Compound	Space group	System	Theory	Remark	Result	measured
ZrO2	P42/nmc	(100) surface, 10.8 Å film	PBE0@PBE	-	calculated band gap 6.12 eV	bulk ZrO2 (tetragonal, P42/nmc): band gap = 5.8 eV
Hf2TiVO8	Cm	-	r2SCAN	doubtful	electron effective mass 3.75 electron masses	-
Sn₄PbSeTe₄	Fmm2	Sb-for-Te substitution (SbTe) (site 2 of 4), site fraction 1/12	PBE	doubtful: the k-mesh, or the interpolation on it, may be too coarse	lattice constant a 6.279 Å; lattice constant b 6.408 Å	-
PtTe₂	P3̄m1	-	optB88-vdW	-	density of states within about 0.4 eV of the Fermi level 0.388 states/eV per atom	-